Relaxed structures from a DFT study of B on N's site next to O on N's site in BN (P63/mmc); at the measured lattice

They can include metastable forms, forms that only their symmetry keeps from distorting, and reference structures, such as a clean host or a free molecule. Many lattices were held, and may come from another functional. Learned potentials proposed many of the starting structures, and made any amorphous part.

A supercell with the defect (85 B, 82 N and 1 O atoms, charge -1), relaxed in r2SCAN:
168
Lattice="-8.764 6.5056 -6.661 -8.764 6.5056 6.661 8.764 6.5056 -6.661" pbc="T T T"
B -1.324 12.302 -11.961
O 0.035 11.524 -11.688
B -6.259 9.389 -8.353
B 3.756 9.388 -8.359
N -0.002 10.115 -8.353
N 2.499 10.115 -8.356
B -2.503 11.561 -8.351
N -1.251 12.284 -8.354
B -3.754 13.729 -8.352
B -1.252 13.731 -8.36
B -3.755 9.391 -8.34
B -1.253 9.391 -8.339
B 1.252 9.39 -8.346
N -5.002 10.115 -8.345
N -2.502 10.115 -8.342
B -5.005 11.559 -8.346
B -0.002 11.562 -8.348
N -6.256 12.281 -8.342
N -3.753 12.283 -8.347
B -6.258 13.724 -8.341
N -5.007 14.45 -8.34
N -2.503 14.452 -8.349
B -5.009 15.896 -8.339
N -6.261 16.616 -8.327
B 7.53 7.235 -5.856
B -8.728 7.985 -5.286
B 6.226 7.978 -5.304
N 6.257 5.04 -5.005
N -6.262 5.067 -4.994
N -3.753 5.071 -4.991
N -1.251 5.072 -4.993
N 1.249 5.072 -4.986
N 3.753 5.071 -4.976
B -7.48 5.818 -5.029
B -4.997 5.798 -4.986
B -2.499 5.796 -4.991
B 0 5.796 -4.99
B 2.501 5.797 -4.979
B 5.004 5.807 -5.021
N -7.48 7.235 -5.016
N -4.99 7.238 -4.97
N -2.497 7.24 -4.992
N -0.003 7.241 -4.992
N 2.488 7.242 -4.973
N 4.974 7.247 -5.045
B -6.239 7.962 -4.97
B -3.744 7.966 -4.981
B -1.249 7.966 -4.993
B 1.247 7.966 -4.984
B 3.743 7.966 -4.99
N -8.737 9.43 -5.039
N -6.245 9.41 -4.973
N -3.747 9.41 -4.985
N -1.25 9.411 -4.994
N 1.247 9.412 -4.99
N 3.745 9.418 -4.992
B -10.015 10.12 -5.049
B -7.505 10.139 -4.977
B -5.001 10.132 -4.978
B -2.499 10.136 -4.987
B 0.001 10.137 -4.989
B 2.502 10.136 -4.988
N -10.012 11.579 -4.991
N -7.5 11.588 -4.966
N -5 11.579 -4.982
N -2.5 11.58 -4.989
N 0 11.581 -4.991
B -8.761 12.294 -4.981
B -6.251 12.301 -4.976
B -3.75 12.302 -4.983
B -1.25 12.306 -4.979
N -8.758 13.746 -4.981
N -6.251 13.748 -4.985
N -3.752 13.748 -4.988
N -1.25 13.749 -4.996
B -10.01 14.463 -4.981
B -7.504 14.455 -4.982
B -4.999 14.468 -4.986
B -2.498 14.469 -4.98
N -10.004 15.917 -4.98
N -7.501 15.91 -4.982
N -5.002 15.916 -4.992
B -8.748 16.591 -4.988
B -6.246 16.633 -4.99
B -2.506 2.862 -1.65
B 0.004 2.864 -1.651
N -3.762 3.607 -1.706
N 1.259 3.608 -1.7
B -3.757 5.045 -1.689
B -1.252 5.036 -1.664
B 1.255 5.046 -1.686
B -6.262 5.053 -1.689
N -7.515 5.778 -1.696
N -5.011 5.775 -1.687
N -2.505 5.769 -1.677
N 0.002 5.77 -1.675
B -7.514 7.225 -1.691
B -5.009 7.219 -1.68
B -2.504 7.212 -1.679
B 0 7.212 -1.678
N -8.764 7.947 -1.688
N -6.26 7.945 -1.681
N -3.757 7.939 -1.68
N -1.252 7.935 -1.68
N 1.253 7.939 -1.677
B -11.267 9.391 -1.689
B -8.763 9.391 -1.688
B -6.258 9.392 -1.676
B -3.753 9.387 -1.685
B -1.253 9.383 -1.692
B 1.249 9.386 -1.683
N -12.52 10.113 -1.675
N -10.016 10.114 -1.681
N -7.511 10.114 -1.674
N -5.007 10.111 -1.671
N -2.504 10.102 -1.698
N 0 10.103 -1.688
B -15.034 11.562 -1.655
B -12.523 11.559 -1.672
B -10.016 11.558 -1.675
B -7.508 11.56 -1.672
B -4.997 11.563 -1.66
B -2.486 11.562 -1.655
B -0.019 11.563 -1.655
N -13.773 12.281 -1.664
N -11.268 12.282 -1.67
N -8.764 12.282 -1.671
N -6.259 12.282 -1.67
B -13.775 13.729 -1.679
B -11.269 13.727 -1.67
B -8.763 13.727 -1.672
B -6.256 13.728 -1.684
N -15.017 14.451 -1.694
N -12.517 14.451 -1.674
N -10.016 14.451 -1.671
N -7.514 14.451 -1.682
N -5.014 14.452 -1.702
N -1.251 3.602 -1.641
N -3.754 12.279 -1.638
N -1.252 12.262 -1.605
B -3.74 13.737 -1.649
N -2.518 14.455 -1.597
B -1.25 13.727 -1.138
N -2.524 2.925 1.597
B -3.758 3.636 1.664
N -6.263 5.078 1.675
N -3.76 5.086 1.687
B -7.513 5.8 1.676
B -5.01 5.8 1.682
B -2.501 5.793 1.679
N -7.512 7.244 1.674
N -5.01 7.244 1.681
N -2.499 7.244 1.684
B -8.765 7.965 1.683
B -6.263 7.967 1.681
B -3.757 7.96 1.69
N -11.265 9.41 1.67
N -8.764 9.411 1.673
N -6.262 9.411 1.681
N -3.759 9.401 1.702
B -12.511 10.132 1.672
B -10.013 10.132 1.674
B -7.514 10.133 1.678
B -5.011 10.134 1.69
B -2.514 10.124 1.694
N -7.513 5.773 5.04
B -7.527 7.233 5.015
N -8.749 7.95 5.06
